formula & case & functional & remark & deviation of the cation interplanar spacing d_1,2 from its bulk value (planes indexed from the surface with positive polarization charge) [%] & deviation of the cation interplanar spacing d_2,3 from its bulk value (planes indexed from the surface with positive polarization charge) [%] & deviation of the cation interplanar spacing d_3,4 from its bulk value (planes indexed from the surface with positive polarization charge) [%] & deviation of the cation interplanar spacing d_4,5 from its bulk value (planes indexed from the surface with positive polarization charge) [%] & deviation of the cation interplanar spacing d_5,6 from its bulk value (planes indexed from the surface with positive polarization charge) [%] & deviation of the cation interplanar spacing d_6,7 from its bulk value (planes indexed from the surface with positive polarization charge) [%] \\
\hline
isolated slab with 7 metal-atom layers built from bulk ferroelectric Pca21 HfO2 in the (001) orientation & polar along c, both faces bare and identified by their as-cleaved polarity & r2SCAN+rVV10 & this method missed its lab check; the film left that phase as it relaxed, and what it became depends on the search & 4.7 & 4.2 & 4.1 & 4.5 & 4.2 & 8.4 \\